{"compound": "clean (110) surface of molybdenum in comparison with amorphous Ta2O5 bearing 4.7 OH per square nanometer", "system": "initial uptake of MoF6 with no inhibitor, partial pressure of the precursor: 10 Pa", "method": "transition-state theory on rev-vdW-DF2//r2SCAN+rVV10 (no better than guessing on published processes)", "remark": "this method missed its lab check on sticking probabilities; first steps on ideal surfaces, not a film's selectivity; one patch of a glass that a learned potential made; the slab has a lower form; this approach missed its lab check on selectivity; uptake on Mo(110) may be too high", "log10 uptake rate on Mo(110) minus log10 uptake rate on Ta2O5 at 250 °C": 0.1, "log10 uptake rate on Mo(110) minus log10 uptake rate on Ta2O5 at 400 °C": 0.9, "log10 uptake rate on Mo(110) minus log10 uptake rate on Ta2O5 at 550 °C": 1.6}